Simulation summary

H/W(110) (single adatom) / transition-state theory on RPBE with r²SCAN+rVV10's prefactor (remark: the same calculation in r2SCAN+rVV10 missed its lab check on barriers; only a scale, as the barrier is under 3 kT) / rate per path of hopping in the easiest direction (25 °C): 1e+12 s⁻¹ / rate per path of hopping in the easiest direction (100 °C): 1.7e+12 s⁻¹ / rate per path of hopping in the easiest direction (250 °C): 3.3e+12 s⁻¹ / rate per path of hopping in the easiest direction (400 °C): 4.6e+12 s⁻¹
In at an Ta site in a-Ta2N, average over sites / PBEsol on r²SCAN geometries (remark: not checked against measurements; a learned potential made the glass) / substitution energy (against bulk In and bulk Ta): 2.31 eV
alpha-quartz SiO2 (P3_221), C_Si–v_O, charge -1, spin 1/2, about C1 symmetry, nucleus: Si with 4 O at 1.60 to 1.64 Å, 2.78 Å from the atom with the most spin / r²SCAN on HSE06 geometries (remark: the isotropic part lacks core polarization) / isotropic ²⁹Si hyperfine coupling a: -60.7 MHz / axial ²⁹Si hyperfine coupling b (A∥ = a + 2b): -3.61 MHz
splitting of the cyclic adsorbate CH2CHCHCHCHCH into adsorbed C6H6 and one hydrogen adatom on the (111) face of copper / optB88-vdW//rev-vdW-DF2 (remark: the same calculation in rev-vdW-DF2 missed its lab check) / activation barrier from the adsorbed reactant: 0.54 eV
low-density a-InGaZnO4 (ρ = 4.75 g/cm³), O atom (bonded to 3 Ga at 1.87 to 1.90 Å), quenched sample no. 6, free of defects / HSE06 on r²SCAN geometries (remark: such values missed their lab check; a learned potential made the glass) / quadrupole coupling C_Q of ¹⁷O: 6.03 MHz
bixbyite In2O3 (Ia-3), Ga on In's site, S6-symmetric In site, charge +2, no free-carrier scattering, 1e20 defects/cm³ / HSE06 (partly with r²SCAN force constants) + T-matrix and Boltzmann transport (remark: the same calculation in r2SCAN missed its lab check on dopants that give free carriers; rough, as an atom is too loosely held to be harmonic) / mean phonon-defect scattering rate from the mass change alone (0.5 THz): 0.0022 ns⁻¹ / mean phonon-defect scattering rate from the mass change alone (1 THz): 0.035 ns⁻¹ / mean phonon-defect scattering rate from the mass change alone (1.5 THz): 0.18 ns⁻¹ / mean phonon-defect scattering rate from the mass change alone (2 THz): 0.62 ns⁻¹ / mean phonon-defect scattering rate from the mass change alone (3 THz): 6.8 ns⁻¹ / mean phonon-defect scattering rate from the mass change alone (4 THz): 17 ns⁻¹
reaction MoH2Cp2* → MoHCp2* + H* on Mo(110) precovered with 11.4 O per nm², simulation cell of 1.75 nm² in the surface plane / RPBE//rev-vdW-DF2 (remark: the layer has a lower arrangement that the search missed; the barrier may be far too high, as the path may not begin at the reactant's lowest pose; the layer rearranges into a higher form than its reference, and a lower one may exist; a lower path, on which other bonds change too, may exist) / energy of the transition state relative to the gas-phase reactant: 2.82 eV
rutile SnO2, v_O–v_O, lowest-energy configuration for each charge state / DD-r²SCAN (remark: not checked against measurements) / relaxation volume (charge +2, Fermi level at the valence band top): 1.8 Å³ / relaxation volume (charge +2, Fermi level at the conduction band bottom): 19.0 Å³ / slope of the formation energy with tensile biaxial strain in the (001) plane (charge +2, Fermi level at the valence band top): -147 meV/% / slope of the formation energy with tensile strain under uniaxial stress along [100] (charge +2, Fermi level at the valence band top): -29 meV/%
Ir in place of one Ni atom 4.2 Å below the Al/Ni-terminated NiAl(110) surface / rev-vdW-DF2 (remark: this method missed its lab check on pure metals) / substitution energy (Ir taken from solid Ir, Ni returned to ferromagnetic solid Ni): -0.38 eV
N at the coincidence interface of Mo(110) with Ti(0001), one solute atom per 1.05 nm², matched at 15:14 surface cells, rotated by 0.4°, Ti strained by 1.4% and -0.6% / r2SCAN (remark: this method missed its lab check; an idealized interface, with no sites tried inside the Ti; the partner has distorted; the host has moments that may be an artifact) / Rice-Wang change in the work of separation per solute atom (negative if embrittling) (solute on the Ti fracture surface): 0.30 eV / change in the work of separation per area (solute on the Ti fracture surface): 0.05 J/m²
an isolated pair of neutral S and Cr atoms, lowest electronic state found, spin-unrestricted / scalar-relativistic r²SCAN (remark: spin-contaminated, so the true ground state's may differ) / net number of unpaired spins (2 Å apart): 4
breakdown of CCCCC already adsorbed on iridium (111) into CCCC* and adsorbed C / optB88-vdW//rev-vdW-DF2 (remark: not checked against measurements) / reaction energy (each species adsorbed separately): -0.03 eV
Ru(0001) surface reaction step RuCl2(CO)3(s) + AlH3(s) → RuCl(CO)3(s) + AlH3Cl(s), with (s) denoting an adsorbed surface species / rev-vdW-DF2 (remark: this method missed its lab check; the saddle has no imaginary mode on a rigid slab; the saddle is mainly another motion than the bond's breaking) / activation barrier from the separately adsorbed reactants: 0.34 eV
a-Ta2O5 with an OH site density of 4.7 sites/nm², reaction RuCpEt(CO)2 → Ru(C5H5)Et(CO)* + CO (RuCpEt(CO)2 = dicarbonyl(cyclopentadienyl)(ethyl)ruthenium), 10 Pa gas pressure, 1.27 nm² cell / transition-state theory on HSE06-D3(BJ)//r²SCAN+rVV10 (remark: r2SCAN+rVV10 missed its lab check on sticking probabilities; one patch of a glass that a learned potential made; the saddle may be that of another motion; the slab has a lower form; with estimated vibrations) / log10 of the net rate per site in s⁻¹, ignoring competing reactions (150 °C): -12.9 / log10 of the net rate per site in s⁻¹, ignoring competing reactions (250 °C): -10.3 / log10 of the net rate per site in s⁻¹, ignoring competing reactions (350 °C): -8.9 / log10 of the net rate per site in s⁻¹, ignoring competing reactions (450 °C): -7.9
diamond cubic Si, Au_Si–B_Si, net charge 0, Cs with pseudo-C3v symmetry / HSE06 at r²SCAN's lattice (remark: the ground state's spin is unsure; another spin is lower in r2SCAN) / mean distance from B to 3 Si neighbours (for the defect's B, 64-site cell, one k-point): 2.052 Å
P42/nmc tetragonal Hf0.5Zr0.5O2:(V,N), V on 12.5% of cation sites, N on 6.25% of anion sites, fully relaxed, single Hf14Zr14V4O60N4 SQS / r²SCAN+rVV10 (remark: the tetragonal cell is distorted, and is tetragonal only on average) / density: 7.787 g/cm³ / effective polar phonon frequency: 243 cm-1
polar orthorhombic (Pca21) HfO2 with Ca on 3.12% of the cation sites and compensating vacancies on 1.56% of the O sites, (111) film at -1% biaxial strain, one quasi-random Hf31CaO63 cell, uniform polarization reversal with oxygen crossing the cation planes, through Pbcm / r²SCAN+rVV10 (remark: not checked against measurements) / switching barrier: 160.3 meV per formula unit / energy of the reversed state relative to the start, with the dopants left in place: 0.2 meV per formula unit / spontaneous polarization (half the charge switched along c): 65.5 μC/cm² / spontaneous polarization (normal to the film): 38.6 μC/cm²
acid hydrolysis of the Si-O bond in Si(OH)F2-OH by aqueous H3O⁺, explicit solvation by 3 further H2O, 1 mol dm⁻³ etchant, by an associative mechanism / ωB97M-V/SMD//B3LYP-D4 (remark: this method missed its lab check; probably too high, as the hydronium must stay beside the bond) / Gibbs energy barrier at 25 °C (largest rise from the reactants or any minimum reached first): 58.2 kJ/mol / log10 of the Eyring rate per bond in s⁻¹ (25 °C, 1 mol/L of etchant): 2.6 / log10 of the second-order Eyring rate constant per bond in L mol⁻¹ s⁻¹ (25 °C, dilute limit): 2.6
HfO2 on Si(001), added Cl atom (bonded to 1 Si at 2.08 Å; 1.3 Å into the amorphous HfO2 from the interface) at a Si dangling bond (backed by three Si) with added Cl (charge 0; 0.3 Å into the amorphous HfO2 from the interface) in a stack / HSE06 (remark: one small model of the interface) / intrinsic-atomic-orbital (IAO) charge of Cl (ground state): -0.24 e
ZB Al0.75Sc0.25N containing 2.08% indium (cation basis), fully relaxed, single Al35Sc12InN48 SQS / r²SCAN+rVV10 (remark: the same calculation in HSE06 missed its lab check) / calculated band gap (counting any defect levels): 3.40 eV
non-crystalline In–Ga–Zn oxide with [In]:[Ga]:[Zn] = 1:2:1, O atom (bonded to 3 In and 1 Ga at 1.89 to 2.37 Å), quenched sample no. 1, free of defects / LAK on r²SCAN geometries (remark: such values missed their lab check; a learned potential made the glass) / quadrupole coupling C_Q of ¹⁷O: 4.54 MHz
one C atom replacing O in a Mo(110)/m-HfO2(010)/Mo(110) heterostructure enriched in O by 5.6 atoms/nm², 10.0 angstrom from the electrode's outer atomic plane at interface no. 1, inside monoclinic HfO2, bonding partners 3 Hf, 9.4×10¹³ per square centimetre / HSE06 (remark: one site in one model) / charge state at the electrode's Fermi level: -2 e / number of Bader electrons that the electrode gains from the defect: -0.83 / length of the C atom's shortest bond, to Hf: 2 Å / Bader charge of the C atom: -1.85 e
gaseous MoO2(Me-amd)2, name: bis(N,N'-dimethylacetamidinato)dioxomolybdenum / ωB97M-V without VV10//ωB97X-D3(BJ) (remark: not checked against measurements) / mean static electronic polarizability: 26.1 Å³
bare Ta(110) surface, reaction aniline → NHPh* + H* (by N-H scission), lateral cell area: 1.23 nm² / optB88-vdW//r²SCAN+rVV10 (remark: not checked against measurements) / reaction energy (from the separated reactants to the adsorbed products, with the surface annealed): -4.03 eV
5-layer stack of WS2 in AbA CaC AbA CaC AcA stacking, registry given bottom first, anions in caps / rev-vdW-DF2 (remark: not checked against measurements) / spacing between the facing atomic planes of layers 1 and 2 (from the bottom): 3.051 Å / spacing between the facing atomic planes of layers 2 and 3 (from the bottom): 3.050 Å / spacing between the facing atomic planes of layers 3 and 4 (from the bottom): 3.050 Å / spacing between the facing atomic planes of layers 4 and 5 (from the bottom): 3.056 Å
non-crystalline In–Ga–Zn oxide with [In]:[Ga]:[Zn] = 3:1:1, O atom (bonded to 1 In, 1 Ga and 1 Zn; to 2 In, 1 Ga and 1 Zn without the defect; 2.15 Å from the defect) at an O vacancy (charge +2; the missing O was bonded to 2 In, 1 Ga and 1 Zn; nearest metals Zn at 2.1 Å, In at 2.5 Å, In at 2.5 Å, Ga at 2.7 Å and In at 3.5 Å) / r2SCAN (remark: not checked against measurements; a learned potential made the glass; includes a lasting rearrangement of the glass; without the cell's charged background, about 0.2 eV higher per unit of positive charge; with the core hole its sign may differ) / initial-state O 1s binding-energy shift (relative to its element's mean in the defect-free film): -0.01 eV / initial-state O 1s binding-energy shift (relative to the same atom without the defect): 0.21 eV
reaction Mo((CH3)3CN)* → Mo* + (CH3)3CN* on Mo/Si-terminated tetragonal MoSi2(110) / RPBE//rev-vdW-DF2 (remark: the saddle is mainly another motion than the bond's breaking) / activation barrier from the adsorbed reactant: 0.59 eV
dissociative electron attachment to gas-phase SnF2I yielding SnFI⁻ + F / PBE0-D3(BJ)//ωB97X-D3(BJ) (remark: not checked against measurements) / thermochemical threshold energy at 0 K: 1.35 eV
Mg/Nb co-substituted wurtzite GaN with cation-site fractions of 4.17% Mg and 2.08% Nb, 0 GPa, Ga45Mg2NbN48 quasirandom supercell, single configuration, one polar domain / r²SCAN+rVV10 (remark: not checked against measurements) / elastic constant C11: 349 GPa / elastic constant C12: 135 GPa / elastic constant C13: 100 GPa / elastic constant C33: 377 GPa / elastic constant C44: 92 GPa
polar orthorhombic (Pca21) ZrO2 with Ce on 12.5% of the cation sites, (001) film at +2% biaxial strain, one quasi-random Zr28Ce4O64 cell / HSE06 on r²SCAN+rVV10 geometries (remark: not checked against measurements) / calculated band gap (counting any defect levels): 3.74 eV
silicon-rich hydrogenated amorphous silicon nitride (SiN:H) with 13% H (modelled as Si52N56H16), reaction Si-N + HF → Si-F + H-N of one molecule with one Si-N bond, at one 1.78 Å bond picked for a low transition state, with the attacked Si bonded to 3 N and 1 Si, and the leaving N to 3 Si at angles of 103° and 113° to the bond / rev-vdW-DF2 on r²SCAN+rVV10 geometries (remark: not checked against measurements; the glass is a bond-switching model) / energy of the molecule beside the bond before it reacts (relative to the free gas and the empty glass): -0.49 eV
gaseous AsHBr2⁺, doublet, cation of: dibromoarsine / ωB97X-D3(BJ) / harmonic wavenumber (mode 1 of 6 in ascending order): 107 cm-1 / harmonic wavenumber (mode 2 of 6 in ascending order): 335 cm-1 / harmonic wavenumber (mode 3 of 6 in ascending order): 384 cm-1 / harmonic wavenumber (mode 4 of 6 in ascending order): 562 cm-1 / harmonic wavenumber (mode 5 of 6 in ascending order): 724 cm-1 / harmonic wavenumber (mode 6 of 6 in ascending order): 2258 cm-1